Crystal	System	Theory	Remark	Result
ligand-elimination step Rh(CH<sub>2</sub>CHCH<sub>2</sub>)* + H* → Rh* + CH<sub>3</sub>CHCH<sub>2</sub>* on Rh(211)	-	harmonic transition-state theory on optB88-vdW//rev-vdW-DF2	the same calculation in rev-vdW-DF2 missed its lab check on barriers	log10 of the forward rate constant in s⁻¹ (200 °C, per site at unit coverages) 5.8; log10 of the forward rate constant in s⁻¹ (300 °C, per site at unit coverages) 7.1; log10 of the forward rate constant in s⁻¹ (400 °C, per site at unit coverages) 7.9; log10 of the backward rate constant in s⁻¹ (300 °C, per site at unit coverages) 10.3
the reaction C2H4* → CH2CH* + H* on Ni(111)	-	harmonic transition-state theory on rev-vdW-DF2	this method missed its lab check on barriers	log10 of the forward rate constant in s⁻¹ (200 °C) 7.9; log10 of the forward rate constant in s⁻¹ (300 °C) 8.8; log10 of the forward rate constant in s⁻¹ (400 °C) 9.5; log10 of the backward rate constant in s⁻¹ (300 °C, per site at unit coverages) 8.3; log10 of the reaction probability per collision from the gas (300 °C) 0.0
dissociation of adsorbed SiCl<sub>2</sub>OCH(CH<sub>3</sub>)<sub>2</sub> into SiClOCH(CH<sub>3</sub>)<sub>2</sub>* and Cl* on Si-terminated C54 TiSi<sub>2</sub>(111)	-	harmonic transition-state theory on optB88-vdW//rev-vdW-DF2	the same calculation in rev-vdW-DF2 missed its lab check on barriers	log10 of the forward rate constant in s⁻¹ (200 °C) 8.7; log10 of the forward rate constant in s⁻¹ (300 °C) 9.4; log10 of the forward rate constant in s⁻¹ (400 °C) 9.9; log10 of the backward rate constant in s⁻¹ (300 °C, per site at unit coverages) 11.9
decomposition of adsorbed CH<sub>2</sub>CNCH<sub>2</sub> to adsorbed CH<sub>2</sub>CN and adsorbed CH<sub>2</sub> on the Cu(111) surface	-	harmonic transition-state theory on optB88-vdW//rev-vdW-DF2	the same calculation in rev-vdW-DF2 missed its lab check on barriers	log10 of the forward rate constant in s⁻¹ (200 °C) 0.5; log10 of the forward rate constant in s⁻¹ (300 °C) 2.9; log10 of the forward rate constant in s⁻¹ (400 °C) 4.6; log10 of the backward rate constant in s⁻¹ (300 °C, per site at unit coverages) 6.2
reaction SiClCH₃* → CH₃* + SiCl* on Ru/Si-terminated CsCl-type RuSi(110)	-	harmonic transition-state theory on RPBE//rev-vdW-DF2	-	log10 of the forward rate constant in s⁻¹ (200 °C) 0.2; log10 of the forward rate constant in s⁻¹ (300 °C) 2.3; log10 of the forward rate constant in s⁻¹ (400 °C) 3.9; log10 of the backward rate constant in s⁻¹ (300 °C, per site at unit coverages) 8.6
Al(CH₃)₃* + RuCl₂(CO)₃* → Al(CH₃)₃Cl* + RuCl(CO)₃* on Ru(0001)	-	harmonic transition-state theory on rev-vdW-DF2	this method missed its lab check on barriers; only an estimate, as no saddle converged; further bonds break past the saddle	log10 of the forward rate constant in s⁻¹ (200 °C, per site at unit coverages) 6.2; log10 of the forward rate constant in s⁻¹ (300 °C, per site at unit coverages) 7.2; log10 of the forward rate constant in s⁻¹ (400 °C, per site at unit coverages) 8.0
BO* → B* + O* step on Si-terminated RhSi(011), a MnP-type structure indexed with b < a < c	-	harmonic transition-state theory on r²SCAN+rVV10//rev-vdW-DF2	the same calculation in rev-vdW-DF2 missed its lab check on barriers	log10 of the forward rate constant in s⁻¹ (200 °C) -16.2; log10 of the forward rate constant in s⁻¹ (300 °C) -11.1; log10 of the forward rate constant in s⁻¹ (400 °C) -7.5; log10 of the backward rate constant in s⁻¹ (300 °C, per site at unit coverages) 9.5
elementary step SiBr<sub>2</sub>I<sub>2</sub>* → SiBr<sub>2</sub>I* + I* on Si-terminated MoSi<sub>2</sub>(10-11) (hexagonal phase)	-	harmonic transition-state theory on RPBE//rev-vdW-DF2	the surface itself rearranges; no saddle, as the path falls straight to the products; the reactant is unbound in this method, so this means little	log10 of the forward rate constant in s⁻¹ (200 °C) 8.8; log10 of the forward rate constant in s⁻¹ (300 °C) 9.5; log10 of the forward rate constant in s⁻¹ (400 °C) 10.0
N<sub>2</sub>H<sub>4</sub>* dissociation to 2 NH<sub>2</sub>* on Mo(321)	-	harmonic transition-state theory on optB88-vdW//rev-vdW-DF2	the same calculation in rev-vdW-DF2 missed its lab check on barriers	log10 of the forward rate constant in s⁻¹ (200 °C) 12.9; log10 of the forward rate constant in s⁻¹ (300 °C) 13.0; log10 of the forward rate constant in s⁻¹ (400 °C) 13.1; log10 of the backward rate constant in s⁻¹ (300 °C, per site at unit coverages) -18.7; log10 of the reaction probability per collision from the gas (300 °C) 0.0
the reaction HCHO* → CH2* + O* on Al-terminated γ-TiAl(110)	-	harmonic transition-state theory on rev-vdW-DF2	this method missed its lab check on barriers; a structure isn't fully relaxed	log10 of the forward rate constant in s⁻¹ (200 °C) 7.2; log10 of the forward rate constant in s⁻¹ (300 °C) 8.4; log10 of the forward rate constant in s⁻¹ (400 °C) 9.2; log10 of the backward rate constant in s⁻¹ (300 °C, per site at unit coverages) -8.1; log10 of the reaction probability per collision from the gas (300 °C) 0.0
reaction Mo(N(CH3)2)(NH2)* → Mo(N(CH3)2)(NH)* + H* on Mo/N-terminated β-Mo2N(001)	-	harmonic transition-state theory on RPBE//rev-vdW-DF2	-	log10 of the forward rate constant in s⁻¹ (200 °C) 1.4; log10 of the forward rate constant in s⁻¹ (300 °C) 3.5; log10 of the forward rate constant in s⁻¹ (400 °C) 5.0; log10 of the backward rate constant in s⁻¹ (300 °C, per site at unit coverages) 1.7
the reaction Al(N(CH3)2)3* → Al(N(CH3)2)2* + N(CH3)2* on Al/Rh-terminated RhAl(110)	-	harmonic transition-state theory on optB88-vdW//rev-vdW-DF2	the same calculation in rev-vdW-DF2 missed its lab check on barriers	log10 of the forward rate constant in s⁻¹ (200 °C) 6.8; log10 of the forward rate constant in s⁻¹ (300 °C) 7.9; log10 of the forward rate constant in s⁻¹ (400 °C) 8.7; log10 of the backward rate constant in s⁻¹ (300 °C, per site at unit coverages) 9.0; log10 of the reaction probability per collision from the gas (300 °C) 0.0
CH<sub>3</sub>C(CH<sub>2</sub>)N* → CH<sub>3</sub>CCH<sub>2</sub>* + N* on the Al-terminated θ-CuAl<sub>2</sub>(001) surface	-	harmonic transition-state theory on optB88-vdW//rev-vdW-DF2	the same calculation in rev-vdW-DF2 missed its lab check on barriers	log10 of the forward rate constant in s⁻¹ (200 °C) 3.2; log10 of the forward rate constant in s⁻¹ (300 °C) 4.9; log10 of the forward rate constant in s⁻¹ (400 °C) 6.0; log10 of the backward rate constant in s⁻¹ (300 °C, per site at unit coverages) -0.6
the reaction CF3C(O)O* → CF3CO* + O* on Ir(111)	-	harmonic transition-state theory on optB88-vdW//rev-vdW-DF2	the same calculation in rev-vdW-DF2 missed its lab check on barriers	log10 of the forward rate constant in s⁻¹ (200 °C) 0.3; log10 of the forward rate constant in s⁻¹ (300 °C) 2.4; log10 of the forward rate constant in s⁻¹ (400 °C) 4.0; log10 of the backward rate constant in s⁻¹ (300 °C, per site at unit coverages) 5.1
the reaction SiH2CH2CHCH2* → CH2CHCH2* + SiH2* on Co/Si-terminated CoSi2(110)	-	harmonic transition-state theory on rev-vdW-DF2	this method missed its lab check on barriers; the barrier may be too low, as DFT didn't follow the whole path; a much lower path may exist	log10 of the forward rate constant in s⁻¹ (200 °C) 2.8; log10 of the forward rate constant in s⁻¹ (300 °C) 4.9; log10 of the forward rate constant in s⁻¹ (400 °C) 6.3; log10 of the backward rate constant in s⁻¹ (300 °C, per site at unit coverages) 7.1
AlHF<sub>2</sub>* → AlF<sub>2</sub>* + H* on Al/Ni-terminated NiAl(110)	-	harmonic transition-state theory on optB88-vdW//rev-vdW-DF2	the same calculation in rev-vdW-DF2 missed its lab check on barriers	log10 of the forward rate constant in s⁻¹ (200 °C) 12.8; log10 of the forward rate constant in s⁻¹ (300 °C) 12.9; log10 of the forward rate constant in s⁻¹ (400 °C) 13.0; log10 of the backward rate constant in s⁻¹ (300 °C, per site at unit coverages) 11.7; log10 of the reaction probability per collision from the gas (300 °C) 0.0
NH_ads → H_ads + N_ads on Mo<sub>5</sub>Si<sub>3</sub>(110), Si-terminated	-	harmonic transition-state theory on r²SCAN+rVV10//rev-vdW-DF2	the same calculation in rev-vdW-DF2 missed its lab check on barriers	log10 of the forward rate constant in s⁻¹ (200 °C) -2.6; log10 of the forward rate constant in s⁻¹ (300 °C) 0.2; log10 of the forward rate constant in s⁻¹ (400 °C) 2.2; log10 of the backward rate constant in s⁻¹ (300 °C, per site at unit coverages) 1.2
reaction Sc(N(CH3)2)2* → Sc(N(CH3)2)* + N(CH3)2* on Al/Sc-terminated Al3Sc(111)	-	harmonic transition-state theory on rev-vdW-DF2	this method missed its lab check on barriers	log10 of the forward rate constant in s⁻¹ (200 °C) 2.8; log10 of the forward rate constant in s⁻¹ (300 °C) 4.8; log10 of the forward rate constant in s⁻¹ (400 °C) 6.1; log10 of the backward rate constant in s⁻¹ (300 °C, per site at unit coverages) 10.5
scission of SiClI<sub>2</sub>* into SiI<sub>2</sub>* and Cl* on the (100) face of the δ phase of Ni<sub>2</sub>Si terminated by Ni (axes b < a < c)	-	harmonic transition-state theory on r²SCAN+rVV10//rev-vdW-DF2	the same calculation in rev-vdW-DF2 missed its lab check on barriers; a bond is so stretched that an adsorbate may be little more than its pieces; the barrier may be far too high, as the path may not begin at the reactant's lowest pose	log10 of the forward rate constant in s⁻¹ (200 °C) 6.0; log10 of the forward rate constant in s⁻¹ (300 °C) 7.2; log10 of the forward rate constant in s⁻¹ (400 °C) 8.0; log10 of the backward rate constant in s⁻¹ (300 °C, per site at unit coverages) 5.5
AlFI* → AlI* + F* on Al/Ir-terminated IrAl(110)	-	harmonic transition-state theory on optB88-vdW//rev-vdW-DF2	the same calculation in rev-vdW-DF2 missed its lab check on barriers	log10 of the forward rate constant in s⁻¹ (200 °C) 1.5; log10 of the forward rate constant in s⁻¹ (300 °C) 3.3; log10 of the forward rate constant in s⁻¹ (400 °C) 4.7; log10 of the backward rate constant in s⁻¹ (300 °C, per site at unit coverages) 10.3
reaction Ru(Me-amd)2* → Ru(Me-amd)* + Me-amd* on Al-terminated RuAl(100)	Me-amd: N,N'-dimethylacetamidinate	harmonic transition-state theory on RPBE//rev-vdW-DF2	the saddle has no imaginary mode on a rigid slab; the saddle is mainly another motion than the bond's breaking	log10 of the forward rate constant in s⁻¹ (200 °C) 5.2; log10 of the forward rate constant in s⁻¹ (300 °C) 6.9; log10 of the forward rate constant in s⁻¹ (400 °C) 8.1; log10 of the backward rate constant in s⁻¹ (300 °C, per site at unit coverages) 0.4
I elimination from cyclo[CH(SiI<sub>3</sub>)CHCHCHCH]* to give cyclo[CH(SiI<sub>2</sub>)CHCHCHCH]* + I* on the Si-terminated (011) face of IrSi (b < a < c)	-	harmonic transition-state theory on optB88-vdW//rev-vdW-DF2	the same calculation in rev-vdW-DF2 missed its lab check on barriers	log10 of the forward rate constant in s⁻¹ (200 °C) 8.7; log10 of the forward rate constant in s⁻¹ (300 °C) 9.5; log10 of the forward rate constant in s⁻¹ (400 °C) 10.1; log10 of the backward rate constant in s⁻¹ (300 °C, per site at unit coverages) -8.5; log10 of the reaction probability per collision from the gas (300 °C) 0.0
reaction Ta(N(CH3)2)3N* + H* → Ta(N(CH3)2)2N* + HN(CH3)2* on N-terminated ε-TaN(10-11)	-	harmonic transition-state theory on r²SCAN+rVV10//rev-vdW-DF2	the same calculation in rev-vdW-DF2 missed its lab check on barriers; a lower path, on which other bonds change too, may exist	log10 of the forward rate constant in s⁻¹ (200 °C, per site at unit coverages) -11.5; log10 of the forward rate constant in s⁻¹ (300 °C, per site at unit coverages) -7.1; log10 of the forward rate constant in s⁻¹ (400 °C, per site at unit coverages) -4.1; log10 of the backward rate constant in s⁻¹ (300 °C, per site at unit coverages) -7.3
fragmentation of adsorbed Ta(CH<sub>2</sub>)(CH<sub>3</sub>)<sub>2</sub>Cl<sub>2</sub> into Ta(CH<sub>3</sub>)<sub>2</sub>Cl<sub>2</sub> and CH<sub>2</sub> adspecies on Al-terminated Al<sub>3</sub>Ta(110)	-	harmonic transition-state theory on r²SCAN+rVV10//rev-vdW-DF2	the same calculation in rev-vdW-DF2 missed its lab check on barriers	log10 of the forward rate constant in s⁻¹ (200 °C) 6.6; log10 of the forward rate constant in s⁻¹ (300 °C) 7.5; log10 of the forward rate constant in s⁻¹ (400 °C) 8.2; log10 of the backward rate constant in s⁻¹ (300 °C, per site at unit coverages) 3.6